Computed values

Formula  Space group  Case  Functional  Volume per atom [A^3/atom]
ordered CsZnSb0.5P0.5  P-6m2, No. 187  ordered, space group P-6m2, 50% unlike pairs  DFT-r2SCAN  32.4
CrGaF6  P-3, No. 147  -  DFT-HSE06  12.3
Sr2Sc2O5  P4/mmm, No. 123  -2% [100] uniaxial strain  SCAN+rVV10  14.4
ordered La2Ru2Al0.5Ga0.5  C2, No. 5  biaxially strained by +2.4% in the (100) plane  DFT-HSE06  22.5
YScCu2O4  P-3m1, No. 164  biaxially strained by -2.4% in the (0001) plane  DFT-PBEsol  13.4
PbReF6  R-3m  -  TM  13.7
B5PN2Sb2  I-4m2, No. 119  -  DFT-PBEsol  11.2
BiTe2Cl4  P-1  -  HSE06+D3  34.2